Relaxed structures from a DFT study of Al(CH3)2 adsorbed on Al/Co-terminated CoAl(110) precovered with 6.6 CH3 per nm²

They can include metastable forms and reference structures, such as a clean host or a free molecule. Learned potentials proposed many of the starting structures, and made any amorphous part.

A slab (Al33C8Co32H24), relaxed in rev-vdW-DF2 with the first 32 atoms held:
97
Lattice="9.8332 0 0 -3.2777 9.2708 0 0 0 22.5" pbc="T T F"
Al 0 0 6
Co 2.458 0 6
Al 4.917 0 6
Co 7.375 0 6
Co -0.819 2.318 6
Al 1.639 2.318 6
Co 4.097 2.318 6
Al 6.555 2.318 6
Al -1.639 4.635 6
Co 0.819 4.635 6
Al 3.278 4.635 6
Co 5.736 4.635 6
Co -2.458 6.953 6
Al 0 6.953 6
Co 2.458 6.953 6
Al 4.917 6.953 6
Co 0.819 1.159 8.007
Al 3.278 1.159 8.007
Co 5.736 1.159 8.007
Al 8.194 1.159 8.007
Al 0 3.477 8.007
Co 2.458 3.477 8.007
Al 4.917 3.477 8.007
Co 7.375 3.477 8.007
Co -0.819 5.794 8.007
Al 1.639 5.794 8.007
Co 4.097 5.794 8.007
Al 6.555 5.794 8.007
Al -1.639 8.112 8.007
Co 0.819 8.112 8.007
Al 3.278 8.112 8.007
Co 5.736 8.112 8.007
Co 2.443 0.013 10.006
Al 1.615 2.32 10.028
Co 4.1 2.301 9.985
Al 6.55 2.319 10.035
Co 8.986 2.333 9.997
Co 0.829 4.642 10.009
Al 3.268 4.621 10.03
Al 8.187 4.642 10.049
Co 5.734 4.652 10.008
Co 2.46 6.949 9.99
Al 4.924 6.938 10.027
Co -2.444 6.951 9.989
Al 0.018 6.977 10.024
Al 1.637 9.258 9.999
Co 4.114 9.262 10.006
Al 6.544 9.264 10.028
Co 0.736 1.128 11.997
Co 5.673 1.103 11.962
Al 3.21 1.205 12.035
Co 2.413 3.423 12.001
Al -0.051 3.51 12.041
Al 4.899 3.451 11.998
Co 4.053 5.736 12.004
Co -0.752 5.863 11.986
Al -1.627 8.11 12.04
Al 3.297 8.074 12.009
Co 5.708 8.051 11.998
Al 8.187 1.179 12.066
Co 7.304 3.472 12.088
Al 1.661 5.809 12.082
Al 6.613 5.829 12.109
Co 0.87 8.198 12.056
C 2.067 9.067 13.627
H 5.564 0.924 13.743
C -0.092 1.345 13.879
C 2.977 2.627 13.856
C 3.332 5.782 13.923
C 6.054 7.406 13.917
C 7.124 3.381 14.125
H 2.963 1.571 14.208
H 2.876 8.587 14.214
H 1.16 8.935 14.24
H 8.794 0.911 14.263
H -0.053 2.354 14.319
H 3.902 3.042 14.295
H 2.401 5.309 14.282
H 6.124 6.358 14.286
Al -0.367 6.472 14.255
H 0.687 0.735 14.358
H 2.123 3.078 14.382
H 4.131 5.16 14.362
H 3.378 6.762 14.42
H 5.143 7.787 14.405
H 6.913 7.922 14.365
H 6.985 2.362 14.519
H 6.277 3.975 14.514
H 8.03 3.796 14.582
H -1.018 8.989 15.102
H 0.525 4.103 15.221
C -0.727 8.005 15.5
C 0.207 5.09 15.585
H 0.183 8.156 16.109
H 1.029 5.506 16.194
H -1.513 7.695 16.211
H -0.638 4.927 16.278

A slab (Al33C8Co32H24), relaxed in rev-vdW-DF2 with the first 32 atoms held:
97
Lattice="9.8332 0 0 -3.2777 9.2708 0 0 0 22.5" pbc="T T F"
Al 0 0 6
Co 2.458 0 6
Al 4.917 0 6
Co 7.375 0 6
Co -0.819 2.318 6
Al 1.639 2.318 6
Co 4.097 2.318 6
Al 6.555 2.318 6
Al -1.639 4.635 6
Co 0.819 4.635 6
Al 3.278 4.635 6
Co 5.736 4.635 6
Co -2.458 6.953 6
Al 0 6.953 6
Co 2.458 6.953 6
Al 4.917 6.953 6
Co 0.819 1.159 8.007
Al 3.278 1.159 8.007
Co 5.736 1.159 8.007
Al 8.194 1.159 8.007
Al 0 3.477 8.007
Co 2.458 3.477 8.007
Al 4.917 3.477 8.007
Co 7.375 3.477 8.007
Co -0.819 5.794 8.007
Al 1.639 5.794 8.007
Co 4.097 5.794 8.007
Al 6.555 5.794 8.007
Al -1.639 8.112 8.007
Co 0.819 8.112 8.007
Al 3.278 8.112 8.007
Co 5.736 8.112 8.007
Co 2.478 0.014 10.025
Co -0.814 2.329 9.988
Co 4.09 2.295 10.026
Al 6.57 2.324 9.978
Al -1.633 4.631 10.044
Co 0.811 4.626 9.988
Al 3.281 4.636 9.981
Co 5.752 4.65 9.976
Al -0.001 6.937 9.979
Co 7.367 6.934 9.976
Co 2.461 6.969 10.039
Al -3.277 9.268 9.981
Co 4.083 9.263 10.04
Al 1.658 2.304 10.061
Al 4.899 6.966 10.061
Al 1.645 9.266 10.082
Al 4.98 3.476 11.94
Al -1.617 8.053 11.941
Co 0.797 1.046 11.977
Al 8.255 1.15 11.996
Co 5.859 1.234 11.965
Al 0.046 3.444 12.034
Co 2.558 3.535 11.977
Al 1.668 5.74 11.995
Co 4.124 5.683 11.977
Al 6.563 5.789 12.049
Co 0.789 7.97 11.966
Co 5.85 8.124 11.976
Co 7.386 3.411 12.067
Co -0.754 5.805 12.067
Al 3.326 1.124 12.316
Al 3.29 8.104 12.413
C 9.43 0.288 13.612
C 2.872 4.92 13.612
H 5.857 1.451 13.665
C 6.375 2.509 13.684
C -0.237 7.053 13.686
H 0.583 7.899 13.665
H 3.875 5.389 13.86
H 6.041 8.458 13.863
H 0.566 0.591 14.06
H 2.909 3.904 14.058
Al -1.611 4.615 14.103
H 8.654 0.789 14.225
H 5.618 3.113 14.227
H 2.144 5.484 14.226
H -1.059 7.561 14.233
C 3.063 1.313 14.36
H 7.139 2.29 14.455
H 0.231 6.406 14.454
C 3.333 8.074 14.469
H 2.191 1.911 14.658
H 2.952 0.314 14.813
H 3.955 1.778 14.81
H 0.506 3.124 14.826
H 6.107 6.136 14.799
H 4.162 7.471 14.87
H 2.394 7.664 14.877
H 3.432 9.092 14.877
C -0.307 3.69 15.307
C 6.902 5.546 15.283
H 6.405 4.799 15.927
H -0.847 2.986 15.965
H 0.166 4.431 15.976
H 7.446 6.229 15.961

A slab (Al33C8Co32H24), relaxed in rev-vdW-DF2 with the first 32 atoms held:
97
Lattice="9.8332 0 0 -3.2777 9.2708 0 0 0 22.5" pbc="T T F"
Al 0 0 6
Co 2.458 0 6
Al 4.917 0 6
Co 7.375 0 6
Co -0.819 2.318 6
Al 1.639 2.318 6
Co 4.097 2.318 6
Al 6.555 2.318 6
Al -1.639 4.635 6
Co 0.819 4.635 6
Al 3.278 4.635 6
Co 5.736 4.635 6
Co -2.458 6.953 6
Al 0 6.953 6
Co 2.458 6.953 6
Al 4.917 6.953 6
Co 0.819 1.159 8.007
Al 3.278 1.159 8.007
Co 5.736 1.159 8.007
Al 8.194 1.159 8.007
Al 0 3.477 8.007
Co 2.458 3.477 8.007
Al 4.917 3.477 8.007
Co 7.375 3.477 8.007
Co -0.819 5.794 8.007
Al 1.639 5.794 8.007
Co 4.097 5.794 8.007
Al 6.555 5.794 8.007
Al -1.639 8.112 8.007
Co 0.819 8.112 8.007
Al 3.278 8.112 8.007
Co 5.736 8.112 8.007
Co 2.438 0.019 10.007
Al 1.625 2.302 10.028
Co 4.118 2.292 9.989
Co 9.001 2.335 10.007
Co 0.828 4.633 9.979
Al 3.286 4.615 10.014
Co 5.733 4.64 10.023
Al -1.632 4.654 10.043
Co 2.45 6.95 9.978
Al 4.916 6.936 10.028
Co -2.458 6.96 9.992
Al -0.002 6.956 9.973
Al 1.644 9.265 10.033
Co 4.12 9.265 10.002
Al 9.827 0.01 10.054
Al 6.559 2.32 10.07
Co 0.808 8.017 11.939
Co 2.461 3.381 11.952
Al 0.015 3.533 12.038
Al 1.724 5.725 12.031
Co 4.071 5.725 11.996
Co -0.707 5.891 11.963
Co 5.714 8.02 12.005
Al -1.66 8.139 12.013
Al 3.262 8.079 11.999
Al 3.312 1.126 12.066
Co 5.766 1.085 12.082
Co 0.789 1.159 12.138
Al 8.206 1.179 12.051
Al 4.921 3.42 12.07
Co 7.417 3.545 12.078
Al 6.597 5.797 12.081
C -0.376 7.279 13.581
C 3.147 6.089 13.839
H 0.639 7.761 13.777
C 6.077 7.129 13.878
C -0.111 1 14.01
H 8.678 0.635 14.142
C 5.848 0.932 14.104
C 7.304 3.827 14.093
H -0.32 6.295 14.091
Al 1.887 2.52 14.186
H 2.135 5.781 14.177
H 5.882 6.099 14.235
H -1.066 7.89 14.196
H 3.259 7.111 14.251
H 5.238 7.703 14.297
H 3.812 5.422 14.409
H 6.991 7.443 14.398
H 5.412 0.004 14.505
H 6.864 1.018 14.521
H 5.277 1.766 14.534
H 7.839 2.979 14.546
H 6.275 3.787 14.493
H 7.773 4.741 14.487
H 0.458 0.235 14.555
H -0.149 1.914 14.638
H 0.248 4.52 15
H 3.295 0.39 15.098
C 1.018 3.856 15.418
C 2.803 1.297 15.471
H 1.805 4.489 15.862
H 3.566 1.866 16.03
H 2.041 0.99 16.209
H 0.558 3.306 16.258

A slab (Al33C8Co32H24), relaxed in rev-vdW-DF2 with the first 32 atoms held:
97
Lattice="9.8332 0 0 -3.2777 9.2708 0 0 0 22.5" pbc="T T F"
Al 0 0 6
Co 2.458 0 6
Al 4.917 0 6
Co 7.375 0 6
Co -0.819 2.318 6
Al 1.639 2.318 6
Co 4.097 2.318 6
Al 6.555 2.318 6
Al -1.639 4.635 6
Co 0.819 4.635 6
Al 3.278 4.635 6
Co 5.736 4.635 6
Co -2.458 6.953 6
Al 0 6.953 6
Co 2.458 6.953 6
Al 4.917 6.953 6
Co 0.819 1.159 8.007
Al 3.278 1.159 8.007
Co 5.736 1.159 8.007
Al 8.194 1.159 8.007
Al 0 3.477 8.007
Co 2.458 3.477 8.007
Al 4.917 3.477 8.007
Co 7.375 3.477 8.007
Co -0.819 5.794 8.007
Al 1.639 5.794 8.007
Co 4.097 5.794 8.007
Al 6.555 5.794 8.007
Al -1.639 8.112 8.007
Co 0.819 8.112 8.007
Al 3.278 8.112 8.007
Co 5.736 8.112 8.007
Co 2.443 0.014 10.007
Al 1.615 2.319 10.028
Co 4.1 2.3 9.985
Al 6.55 2.318 10.034
Co 8.986 2.333 9.997
Co 0.829 4.642 10.008
Al 3.268 4.621 10.03
Al 8.188 4.642 10.049
Co 5.734 4.652 10.008
Co 2.461 6.949 9.99
Al 4.924 6.937 10.026
Co -2.444 6.951 9.989
Al 0.019 6.977 10.024
Al 1.637 9.258 9.999
Co 4.114 9.261 10.006
Al 6.544 9.264 10.028
Co 0.735 1.127 11.997
Co 5.673 1.104 11.963
Al 3.211 1.204 12.036
Co 2.412 3.421 12.002
Al -0.051 3.51 12.041
Al 4.9 3.451 11.997
Co 4.053 5.735 12.005
Co -0.751 5.864 11.984
Co 5.708 8.049 11.998
Al -1.626 8.11 12.039
Al 3.298 8.074 12.009
Al 8.187 1.178 12.066
Co 7.305 3.472 12.086
Al 1.662 5.808 12.082
Al 6.614 5.829 12.109
Co 0.871 8.198 12.057
C 2.069 9.068 13.627
H 5.567 0.926 13.742
C -0.102 1.342 13.877
C 2.967 2.619 13.858
C 3.333 5.773 13.924
C 6.053 7.396 13.916
C 7.116 3.383 14.123
H 2.985 1.56 14.202
H 2.881 8.589 14.212
H 1.164 8.937 14.244
H 8.797 0.884 14.264
H -0.085 2.352 14.317
H 3.878 3.057 14.302
H 2.425 5.259 14.284
H 6.157 6.349 14.28
Al -0.364 6.477 14.253
H 0.694 0.75 14.354
H 2.098 3.036 14.387
H 4.161 5.186 14.358
H 3.338 6.753 14.422
H 5.132 7.746 14.408
H 6.899 7.934 14.364
H 7.018 2.361 14.52
H 6.243 3.942 14.509
H 8.003 3.837 14.583
H -1.024 8.99 15.101
H 0.525 4.106 15.211
C -0.731 8.007 15.499
C 0.215 5.094 15.579
H 0.176 8.16 16.112
H 1.047 5.506 16.177
H -1.519 7.694 16.207
H -0.622 4.936 16.282

A slab (Al33C8Co32H24), relaxed in rev-vdW-DF2 with the first 32 atoms held:
97
Lattice="9.8332 0 0 -3.2777 9.2708 0 0 0 22.5" pbc="T T F"
Al 0 0 6
Co 2.458 0 6
Al 4.917 0 6
Co 7.375 0 6
Co -0.819 2.318 6
Al 1.639 2.318 6
Co 4.097 2.318 6
Al 6.555 2.318 6
Al -1.639 4.635 6
Co 0.819 4.635 6
Al 3.278 4.635 6
Co 5.736 4.635 6
Co -2.458 6.953 6
Al 0 6.953 6
Co 2.458 6.953 6
Al 4.917 6.953 6
Co 0.819 1.159 8.007
Al 3.278 1.159 8.007
Co 5.736 1.159 8.007
Al 8.194 1.159 8.007
Al 0 3.477 8.007
Co 2.458 3.477 8.007
Al 4.917 3.477 8.007
Co 7.375 3.477 8.007
Co -0.819 5.794 8.007
Al 1.639 5.794 8.007
Co 4.097 5.794 8.007
Al 6.555 5.794 8.007
Al -1.639 8.112 8.007
Co 0.819 8.112 8.007
Al 3.278 8.112 8.007
Co 5.736 8.112 8.007
Co 2.444 0.014 10.007
Al 1.616 2.319 10.028
Co 4.101 2.3 9.985
Al 6.55 2.319 10.034
Co 8.986 2.334 9.997
Co 0.829 4.642 10.008
Al 3.269 4.621 10.03
Al 8.188 4.642 10.049
Co 5.734 4.652 10.008
Co 2.461 6.949 9.99
Al 4.924 6.938 10.027
Co -2.444 6.952 9.989
Al 0.019 6.977 10.024
Al 1.637 9.258 9.999
Co 4.114 9.261 10.006
Al 6.545 9.264 10.028
Co 0.736 1.128 11.997
Co 5.674 1.104 11.963
Al 3.211 1.205 12.037
Co 2.413 3.422 12.002
Al -0.051 3.511 12.04
Al 4.9 3.451 11.997
Co 4.054 5.736 12.005
Co -0.75 5.864 11.985
Al -1.626 8.11 12.04
Al 3.298 8.073 12.009
Co 5.709 8.051 11.998
Al 8.187 1.179 12.066
Co 7.305 3.473 12.087
Al 1.662 5.808 12.081
Al 6.614 5.83 12.109
Co 0.871 8.198 12.057
C 2.069 9.068 13.627
H 5.569 0.925 13.743
C -0.1 1.346 13.877
C 2.969 2.621 13.858
C 3.342 5.774 13.927
C 6.057 7.401 13.916
C 7.116 3.387 14.124
H 2.983 1.563 14.203
H 2.881 8.588 14.213
H 1.165 8.938 14.244
H 8.797 0.889 14.264
H -0.084 2.356 14.316
H 3.882 3.057 14.301
H 2.431 5.266 14.286
H 6.155 6.355 14.282
Al -0.362 6.479 14.253
H 0.695 0.754 14.354
H 2.102 3.043 14.386
H 4.167 5.184 14.361
H 3.353 6.755 14.424
H 5.138 7.758 14.408
H 6.906 7.935 14.362
H 7.018 2.365 14.521
H 6.244 3.947 14.51
H 8.003 3.84 14.582
H -1.021 8.992 15.1
H 0.528 4.108 15.213
C -0.729 8.009 15.498
C 0.218 5.096 15.58
H 0.179 8.162 16.111
H 1.05 5.509 16.178
H -1.517 7.695 16.206
H -0.619 4.938 16.283

A slab (Al32C6Co32H18), relaxed in rev-vdW-DF2 with the first 32 atoms held:
88
Lattice="9.8332 0 0 -3.2777 9.2708 0 0 0 22.5" pbc="T T F"
Al 0 0 6
Co 2.458 0 6
Al 4.917 0 6
Co 7.375 0 6
Co -0.819 2.318 6
Al 1.639 2.318 6
Co 4.097 2.318 6
Al 6.555 2.318 6
Al -1.639 4.635 6
Co 0.819 4.635 6
Al 3.278 4.635 6
Co 5.736 4.635 6
Co -2.458 6.953 6
Al 0 6.953 6
Co 2.458 6.953 6
Al 4.917 6.953 6
Co 0.819 1.159 8.007
Al 3.278 1.159 8.007
Co 5.736 1.159 8.007
Al 8.194 1.159 8.007
Al 0 3.477 8.007
Co 2.458 3.477 8.007
Al 4.917 3.477 8.007
Co 7.375 3.477 8.007
Co -0.819 5.794 8.007
Al 1.639 5.794 8.007
Co 4.097 5.794 8.007
Al 6.555 5.794 8.007
Al -1.639 8.112 8.007
Co 0.819 8.112 8.007
Al 3.278 8.112 8.007
Co 5.736 8.112 8.007
Co 2.463 0.015 10.017
Co -0.802 2.322 9.99
Co 4.085 2.308 10.017
Al 6.567 2.317 9.978
Al -1.633 4.631 10.042
Co 0.821 4.618 9.99
Al 3.282 4.634 9.991
Co 5.74 4.648 9.979
Al 0.004 6.942 9.978
Co 7.365 6.945 9.979
Co 2.472 6.969 10.037
Al -3.275 9.267 9.991
Co 4.086 9.253 10.037
Al 1.652 2.308 10.067
Al 4.909 6.958 10.059
Al 1.65 9.263 10.069
Co 0.791 1.054 12.016
Al 8.254 1.134 11.985
Co 5.858 1.215 11.961
Co 7.396 3.381 11.983
Co 2.548 3.538 12.016
Al 4.992 3.461 11.967
Al 1.682 5.746 11.984
Co 4.15 5.681 11.986
Co -0.722 5.806 11.983
Al -1.6 8.046 11.967
Co 0.807 7.978 11.961
Co 5.86 8.1 11.986
Al 3.346 1.11 12.126
Al 0.003 3.474 12.063
Al 6.609 5.756 12.054
Al 3.285 8.107 12.4
C 9.417 0.24 13.617
C 6.128 2.623 13.617
C 2.913 4.947 13.617
C -0.429 7.254 13.617
H 3.911 5.489 13.794
H 5.962 8.389 13.794
H 5.991 1.532 13.877
H 0.553 7.745 13.877
H -0.391 6.229 14.05
C 2.728 1.547 14.087
H 7.107 2.927 14.051
H 0.497 0.462 14.193
H 8.597 0.725 14.187
H 5.364 3.169 14.208
H 3.008 4.013 14.193
H 2.182 5.56 14.187
H -1.199 7.793 14.208
H 1.857 2.161 14.35
C 3.308 8.091 14.466
H 2.6 0.556 14.552
H 3.619 2 14.551
H 4.144 7.498 14.869
H 2.374 7.67 14.871
H 3.395 9.111 14.873
